Simulation summary

DFT (LDA) predicts that TaScO4 [Cmmm] has a volume of 11.5 Å³/atom.

DFT-PBE gives a (010)-oriented film of TiSi (about 12 Å thick, with V for the outermost Ti) a WF of 3.68 eV.

DFT-PBE predicts that CoFeCeP2(1 0 0) surface [I-4m2] (7.5 Å film) (remark: doubtful) has an E_surf of 1.60 J/m2.

SevenNet-l3i5 (machine-learned potential) gives Ni2PrB2C(1 0 0) surface [I4/mmm] (7.2 Å film) an E_surf of 1.41 J/m2.

mBJ predicts that 2H-SiC [P6_3mc] has a theoretical widest DOS gap near the Fermi level E_F of 3.344 eV and a theoretical occupied-unoccupied gap of 3.344 eV. As measured, it has a band gap of 3.3 eV (2H, 298 K, indirect, approximate).

DFT-PBEsol gives CuAl2 [Cmcm] a DOS near E_F (about ±0.4 eV) of 0.340 states/eV per atom.

PET-MAD-S 1.6 (machine-learned potential) predicts that a neutral N vacancy (VN) in MgGeN2 [R-3m] (28-atom cell, from the pure elements) has a formation energy E_f of 3.54 eV.

SevenNet-0 (machine-learned potential) predicts that MoNbCN [P3m1] has a volume of 10.9 Å³/atom.

DFT-PBE gives HfSiO4(1 0 0) surface [P-42_1m] (4.5 Å film) a theoretical band-gap energy of 5.17 eV. In experiments on bulk HfSiO4 (amorphous), the band gap is 6.0 eV.

DFT-PBE gives monoclinic Cr3Se4(1 1 0) surface (7.0 Å film) a mean nearest-neighbor separation of 2.462 Å, a distance between the top and bottom atomic planes of the slab of 5.882 Å and a minimum atomic pair distance r_min of 2.422 Å.

r²SCAN+D3(BJ) gives a 2D form of GaInSSe [R3m] (3 layers) (remark: doubtful) an IP of 5.30 eV.

DFT-PBEsol predicts that AlInO3 [R3c] has a relative permittivity ε_r (electronic contribution, averaged over directions) of 4.213, a directionally averaged long-wavelength refractive index of 2.053 and a birefringence Δn (n_e − n_o) of -0.064.

DFT (LDA) gives a neutral Al-on-Cl antisite in a sheet of AlCl3 (32-atom cell, Al-rich) (remark: doubtful: it includes the strain energy of another functional's geometry) a formation energy E_f of 3.10 eV.

DFT-PBE predicts that NiAs-type CuSn(10-10) surface (10.6 Å film) has a DOS near E_F (about ±0.2 eV) of 0.457 states/eV per atom.

DFT-HSE06 gives Ga2InSbAs2(11-20) surface [P3m1] (4.3 Å film) a theoretical minimum vertical band gap of 2.186 eV.

DFT-PBE gives In3Mg(1 0 0) surface [I4/mmm] (4.6 Å film) a mean nearest-neighbor separation of 3.200 Å, a distance between the top and bottom atomic planes of the slab of 2.734 Å and a minimum atomic pair distance r_min of 3.195 Å.